Calculated properties

TiRhP (titanium rhodium phosphide) (Pnma, no. 62), on the lattice of ZrRhP
functional: PBEsol
density of states within about 0.4 eV of the Fermi level: 0.483 states/eV per atom

Mg2AuInS4 (Amm2)
functional: r2SCAN
calculated band gap: 0.00 eV